P in an interstitial position in rhombohedral BTO (space group R3m) (under the most favourable growth conditions for the dopant, Δμ_P = -0.31 eV relative to the elemental phase) was studied in r²SCAN with HSE06 band edges (remark: a lower state may be missing; an unsure finite-size correction; not checked against measurements), where its defect formation energy ΔHD,q (q = +5, EF = EV) equals -7.77 eV.
Within r²SCAN+rVV10, wurtzite ZnO alloyed with Co at 25% of the cation sites (zero stress, one Zn36Co12O48 special quasirandom structure (SQS)) (remark: an electronic state is unsure) is found to have a volume per cation site of 23.41 Å^3, a lattice constant ratio (c/a) of 1.610, a u_avg (wurtzite internal parameter) of 0.3800 and a N↑ − N↓ spin moment per cell, starting from parallel spins of 36 μB.
A Ga atom (bonded to 4 O; to 5 O without the defect; 3.94 Å from the defect) at an O vacancy holding one H (charge +1; as H on metal; the missing O was bonded to 1 In and 2 Ga; nearest metals Ga at 1.7 Å, In at 2.2 Å, Ga at 2.8 Å, Ga at 3.0 Å and Ga at 3.3 Å) in amorphous indium-gallium oxide (1:5 In:Ga) was studied in r²SCAN (remark: not checked against measurements; a learned potential made the glass; includes a lasting rearrangement of the glass; without the cell's charged background, about 0.2 eV higher per unit of positive charge; with the core hole its sign may differ), where its Ga 1s XPS binding energy shift (initial-state approximation) referenced to the mean of all Ga sites in the defect-free film equals -0.34 eV and its initial-state Ga 1s core-level shift (CLS) from the same atom's binding energy in the pristine structure equals -0.09 eV.
Within optB86b-vdW, a bilayer of boron phosphide on WSSe (S-W-Se from the bottom) sliding from AbA Ba to AbA Cb stacking (sites lettered from the bottom, anions in capitals, strained to a common lattice) (remark: not checked against measurements; sensitive to the choice of valence shells) is found to have an interlayer binding energy (in AbA Cb stacking) of 24.56 meV/Å², a sliding barrier (out of AbA Cb stacking) of 24.21 meV per unit cell, a sliding barrier per area (out of AbA Cb stacking) of 2.694 meV/Å², a sliding barrier (out of AbA Ba stacking) of 0.58 meV per unit cell and a peak interlayer shear stress (out of AbA Cb stacking) of 509 MPa.
One impact of a neutral 50 eV Ar atom on hydroxylated (-111) surface of monoclinic HfO2, with 2.3 terminal and 2.3 bridging OH per nm² (incident along the normal, aimed at a point 0.1 Å from the highest Hf atom, on a line that passes 1.78 Å from O 0.7 Å below the top and 0.10 Å from Hf 1.7 Å below the top, slab at 0 K, depths below the host's highest atom, negative above it) was studied in r²SCAN molecular dynamics (remark: the pseudopotentials make the closest collision's repulsion too high; one trajectory, not a mean), where its depth of the impinging particle after 0.8 fs of simulation time equals -2.68 Å, its depth of the impinging particle after 5 fs of simulation time equals -2.03 Å, its depth of the impinging particle after 9.2 fs of simulation time equals -1.38 Å, its depth of the impinging particle after 13.4 fs of simulation time equals -0.73 Å, its depth of the impinging particle after 17.6 fs of simulation time equals -0.10 Å and its depth of the impinging particle after 23.1 fs of simulation time equals 0.41 Å.
Within HSE06 ΔSCF, an O atom (bonded to 2 Si at 1.61 to 1.66 Å with an angle of 140°; 3.8 Å from the defect's centre; at the interface) at a Si dangling bond (backed by three Si, a centre of the Pb family) (charge 0; spin moment 1 μB; 1.6 Å into the Si from the interface) in a stack of SiO2 film on the Si(111) substrate in model 2 (remark: atoms' shifts narrowly missed their lab check; one small model of the interface; the mean of any spin-split line) is found to have an O 1s core-level shift relative to the same atom in the defect-free structure of 0.00 eV.
the reaction RuO4* → RuO3* + O* on Ru(0001) precovered with 5.9 CH3 per nm² (1.02 nm² cell) was studied in r²SCAN+rVV10//rev-vdW-DF2 (remark: the same calculation in rev-vdW-DF2 missed its lab check on clean surfaces' barriers; the clean surface's value is doubtful), where its transition-state energy relative to that on the clean surface, both referenced to the gas phase equals 1.06 eV.
Within r²SCAN, an O atom (bonded to 1 In and 3 Ga; 4.00 Å from the defect) at an O vacancy (charge +2; the missing O was bonded to 2 In and 2 Ga; nearest metals Ga at 2.2 Å, In at 2.4 Å, In at 2.5 Å, Ga at 3.0 Å and Ga at 3.3 Å) in In-Ga-Zn oxide (amorphous, 2:3:1 metal atomic ratio) (remark: such values missed their lab check; a learned potential made the glass) is found to have a C_Q (e²qQ/h) of ¹⁷O of 2.83 MHz and an asymmetry parameter η of the electric field gradient tensor of 0.79.
Within r²SCAN+rVV10//rev-vdW-DF2, the reaction SiH3Cl* → SiH2Cl* + H* on Si-terminated CoSi2(111) precovered with 1.3 iPr-amd per nm² (1.49 nm² cell, iPr-amd: N,N'-diisopropylacetamidinate) (remark: not checked against measurements) is found to have a ΔrE for separately adsorbed species of -1.35 eV.
Within r²SCAN with half a core hole, an O atom (neighbours Zn at 1.92 Å (which has 4 O), Zn at 1.97 Å (4 O), Zn at 1.98 Å (5 O), Zn at 2.25 Å (5 O)) in amorphous Ga-Zn oxide (Ga:Zn = 1:5) (defect-free, quenched sample 7, rearranged to a lower form, 1 eV broadening, energy scale calibrated to ZnO's measured peak) (remark: such values missed their lab check; a learned potential made the glass) is found to have an oxygen K-edge photoabsorption onset (defined by σ reaching 0.25 Mb) of 531.73 eV, a centroid energy of the O K-edge absorption spectrum between 528 and 548 eV of 538.96 eV, an O K-edge XANES peak energy (peak 1 of 3) of 534.5 eV, an O K-edge XAS peak position (peak 2 of 3) of 541.9 eV and an energy position of peak 3 of 3 in the O K-edge absorption spectrum of 545.0 eV.
Within LC-ωPBE-D3(BJ)/SMD//B3LYP-D4 with no outer waters and a literature proton hydration energy, the solution-phase equilibrium [Ca(C6H5O7)(H2O)5]⁻ ⇌ [Ca(C6H5O7)(OH)(H2O)3]²⁻ + H2O + H⁺ in water (ligand, in any protonation state: citrate) (remark: the same calculation in ωB97M-V/SMD missed its lab check; the method's mean absolute error on like measurements is 4.1 log units) is found to have a negative base-10 logarithm of the acid dissociation constant at 25 °C of 17.1.
InMe3 adsorbed on chlorinated α-Al2O3(0001), with 5.1 terminal Cl and 5.1 bridging OH per nm² (coverage 0.73 per nm², reacted: split into InC2H6Cl (with Cl from the surface, on Cl) and CH3 (on Al), 1 In-C bond opened) was studied in r²SCAN+rVV10 (remark: not checked against measurements; other products may be lower), where its energy change on reactive adsorption of the gas-phase molecule (negative if exothermic) equals -1.01 eV.
Within GGA-PBEsol, monoclinic (P21/c) HfO2 with Ho on 18.8% of the cation sites and compensating vacancies on 4.69% of the O sites (stress-free, one quasi-random Hf26Ho6O61 cell) (remark: not checked against measurements) is found to have a mean optical dielectric constant of 4.76.
Within RPBE//rev-vdW-DF2, dissociation of adsorbed Al(CH3)ClI into Al(CH3)Cl* and I* on Al-terminated ZrAl3(110) (D0₂₃ structure) (remark: this method puts whole depositions too far uphill) is found to have a ΔrE for separately adsorbed species of -0.28 eV.
Within HSE, Sc on Zr's site next to Ta on Zr's site in monoclinic ZrO2 (space group P21/c) (charge +1, spin 1/2, about C1 symmetry, nucleus: O with 3 Zr at 2.06 to 2.16 Å, 2.75 Å from the atom with the most spin) is found to have a smallest-magnitude principal value of the ¹⁷O hyperfine tensor of 0.31 MHz, a principal component of A(¹⁷O) with the second-largest magnitude of 0.50 MHz, a ¹⁷O HFC principal value Aii (greatest in magnitude) of -18.0 MHz and an A_iso^core(¹⁷O) of 5.08 MHz.
Si on C's site next to a vacancy of C in 4H-SiC (space group P63mc) (on the quasi-cubic site of C and the quasi-cubic site of C, net spin 1 μB at charge -1 and 0 μB at charge -2) was studied in r²SCAN (remark: the same atoms are lower as another defect; it has rearranged away from the named sites; one vibration describes it poorly; such values missed their lab check), where its Huang–Rhys factor S for relaxation in charge state -1 from the geometry of charge state -2 equals 10, its effective mode energy in charge state -1, one-dimensional -1/-2 configuration coordinate equals 38 meV, its Huang–Rhys factor S for relaxation in charge state -2 from the geometry of charge state -1 equals 22 and its effective mode energy in charge state -2, one-dimensional -1/-2 configuration coordinate equals 30 meV.
oxygen vacancy near the a-HfO2/a-Al2O3 interface (within a-Al2O3, 3.0 Å beyond interface 1, first shell of 3 Al) was studied in HSE (remark: one site in one model; a lower structure may be missing; this method missed its lab check; includes rebonding), where its offset ΔQ of the potential energy minima in the configuration coordinate diagram, +2/0 equals 23.5 amu^½ Å.
An O atom (bonded to 3 Ga; 3.60 Å from the defect) at interstitial H (charge +1; as a hydroxyl; nearest metals Ga at 2.4 Å, Ga at 2.4 Å, Ga at 2.6 Å, Ga at 2.9 Å and Ga at 2.9 Å) in amorphous gallium-zinc oxide (2:1 Ga:Zn) was studied in LAK on r²SCAN geometries (remark: such values missed their lab check; a learned potential made the glass; includes a lasting rearrangement of the glass), where its C_Q (e²qQ/h) of ¹⁷O equals 3.45 MHz.
The band of the O-H stretch of hydrogen-bonded OH bonded to Ga and In (one mode per cell) at the reacting site before the step O-H* + HfCl4 → O-HfCl3* + HCl on a-InGaZnO4 (6.9 OH/nm²) (cell covering 1.2 square nanometres) was studied in GGA-PBEsol (remark: one small patch, and a learned potential made the glass), where its avg. bond length (stretching bonds) equals 1.003 Å.
Within transition-state theory on r²SCAN+rVV10, a single Ti adatom on monolayer 1T-ZrS2 (remark: this method missed its lab check on barriers; may depend on the cell and k-mesh) is found to have a k_hop per path along the easiest direction (T = 25 °C) of 3.8e-07 s⁻¹, a k_hop per path along the easiest direction (T = 100 °C) of 0.0028 s⁻¹, a k_hop per path along the easiest direction (T = 250 °C) of 73 s⁻¹ and a k_hop per path along the easiest direction (T = 400 °C) of 20000 s⁻¹.
Within optB88-vdW//rev-vdW-DF2, SiH3Cl adsorbed on the Si-terminated TaSi2(10-12) surface pre-covered by 7.9 Br nm⁻² (1.53 nm² of surface per periodic cell) (remark: the same calculation in rev-vdW-DF2 missed its lab check on clean surfaces; the surface itself rearranges; an adsorbed state may be short-lived; it may split as it lands; the layer has a lower arrangement that the search missed; may include a further rebuilding of the surface; it binds differently on the clean surface) is found to have an E_ads − E_ads(clean surface), positive if weaker of 0.46 eV.
The etch step Br2(g) → Br (on a further Ge) + Br (on the site's own Ge), with the surface's Ge-Ge and Ge-Ge (the named bond) parted, and Ge-H formed (the first reaction of Br2 near the Ge-Ge back bond of (*Ge)3GeH) on slab of Ge(111) whose top-layer atoms are each capped with one H (computational cell spanning 1.25 nm² in the surface plane) was studied in rev-vdW-DF2//r²SCAN+rVV10 (remark: r2SCAN+rVV10 missed its lab check on barriers; a lower path may exist; another bond may react more easily), where its Ea (from the adsorbed state) equals 0.63 eV, its relative TS energy (separated reactants = 0) equals 0.16 eV, its Ea (reverse) equals 0.82 eV and its effective barrier (largest energy rise from an earlier to a later state along the pathway) equals 0.63 eV.
Within HISS, a complex of one nitrogen vacancy and 2 hydrogen atoms near the interface of Al2O3 on Al0.25Ga0.75N(0001) (in the Al0.25Ga0.75N, 1.5 Å away from interface 1 with Al2O3, gallium face (0001)) (remark: one site in one model; the defect moves or rebonds away from this site; includes a wider rearrangement of the stack; a lower state of another sort isn't counted; an unsure charge correction; its depth differs with its charge; not checked against measurements) is found to have an E_bind(2 H) referenced to free atoms, positive for binding, q = +3 for both initial and final states of 4.00 eV and a binding energy w.r.t. 2 gas-phase H atoms (positive when bound), mid-gap Fermi level of Al0.25Ga0.75N of 4.00 eV.
polar o-ZrO2 with 6.25% of the cations replaced by Er and 1.56% of the O sites left vacant as compensation (lattice-matched to the polar phase's (111) plane under -2% biaxial strain, own minimum-energy orientation, cation disorder from a single Zr30Er2O63 SQS) was studied in GGA-PBEsol (remark: not checked against measurements), where its energy relative to the polar orthorhombic Pca2_1 film equals -0.7 meV per formula unit.